1. gas-phase reaction Nb(OEt)5 → NbH(OEt)4 + MeCHO: ωB97M-V//PBE0-D3(BJ) (remark: not checked against measurements; the saddle lies below the separated products) Δ‡H at 298 K (one step) 162.9 kJ mol⁻¹, GTS − G_reactants at 298 K and 1 bar, single step 165 kJ mol⁻¹, GTS − G_reactants at 500 K and 1 bar, single step 165 kJ mol⁻¹, GTS − G_reactants at 700 K and 1 bar, single step 165 kJ mol⁻¹
2. gas-phase addition reaction of MoO₂Cl₂ with NH₃ giving Mo(NH₂O)(OH)Cl₂: ωB97M-V//ωB97X-D3(BJ) (remark: not checked against measurements) transition-state enthalpy relative to the separated reactants at 298 K for the triplet pathway 309.3 kJ mol⁻¹
3. the gas-phase protolysis CoCp(CO)2 + CH3OH → Co(CH3O)(CO)2 + CpH: r2SCAN-D4//ωB97X-D3(BJ) (remark: the same calculation in ωB97M-V missed its lab check on activation energies; the saddle lies below the separated products) ΔH‡(298 K) relative to separated reactants on the singlet surface 135.1 kJ mol⁻¹
4. gas-phase reaction Hf(NEtMe)4 + NH3 → Hf(NH2)(NEtMe)3 + HNEtMe: PBE0-D3(BJ) (remark: not checked against measurements; the saddle lies below the separated products; the barrier from the reactants' complex may be much higher) one-step activation enthalpy at 298 K relative to the separated reactants 3.9 kJ mol⁻¹, activation entropy at 298 K and 1 bar for a single step, relative to separated reactants -166 J/(mol K)
5. gas-phase reaction HfCl3(OiPr) → HfHCl3 + Me2CO: ωB97M(2)//ωB97M-V (remark: not checked against measurements; the saddle lies below the separated products) Δ‡H at 298 K (one step) 191.4 kJ mol⁻¹
6. gas-phase reaction ZnMe(NMe2) → ZnHMe + MeN=CH2: ωB97M(2)//PBE0-D3(BJ) (remark: not checked against measurements) Δ‡H at 298 K (one step) 179.5 kJ mol⁻¹
7. gas-phase reaction Ir(MeCp)(chd) + H2O → Ir(OH)(chd) + MeCpH, chd: 1,3-cyclohexadiene: r2SCAN-D4//PBE0-D3(BJ) (remark: not checked against measurements; the saddle lies below the separated products; the barrier from the reactants' complex may be much higher) one-step activation enthalpy at 298 K relative to the separated reactants 122.6 kJ mol⁻¹
8. homogeneous gas-phase protolytic reaction between HfI₄ and N₂H₄ producing Hf(NH₂NH)I₃ and HI: CCSD(T)//ωB97X-D3(BJ) (remark: the same calculation in ωB97M-V missed its lab check on activation energies; the saddle lies below the separated products; its basis overbinds saddles with such heavy atoms, so the barrier is probably too low) ΔH‡(298 K) relative to separated reactants on the singlet surface -10.1 kJ mol⁻¹
9. gas-phase reaction CH3C(O)OH + SiCl(OSiH3)3 → HCl + Si(OSiH3)3(OC(O)(CH3)), second reactant: a molecular model of a chloride; surface modeled: silica: r2SCAN-D4//ωB97X-D3(BJ) (remark: not checked against measurements) ΔH‡(298 K) relative to separated reactants on the singlet surface 55.7 kJ mol⁻¹
10. the gas-phase reaction HfCpCl3 + cyclo[OSiH2OSiH2] → Hf(OSiH2OSiH2(cyclo[CHCHCHCHCH]))Cl3, second reactant: a molecular model of a siloxane ring of two Si; surface modeled: silica: ωB97M-V//ωB97X-D3(BJ) (remark: not checked against measurements) ΔH‡(298 K) relative to separated reactants on the singlet surface 66.0 kJ mol⁻¹
11. gas-phase protolysis Ir(C2H4)2Cp + HCOOH → Ir(C2H4)2(HCOO) + CpH: PW6B95-D3(BJ)//ωB97X-D3(BJ) (remark: the same calculation in ωB97M-V missed its lab check on activation energies) ΔH‡(298 K) relative to separated reactants on the singlet surface 114.9 kJ mol⁻¹
12. gas-phase reaction Rh(allyl)(CO)2 + NH3 → Rh(NH2)(CO)2 + propene: PBE0-D3(BJ) (remark: not checked against measurements; the saddle lies below the separated products; the barrier from the reactants' complex may be much higher) one-step activation enthalpy at 298 K relative to the separated reactants 64.9 kJ mol⁻¹, activation entropy at 298 K and 1 bar for a single step, relative to separated reactants -149 J/(mol K)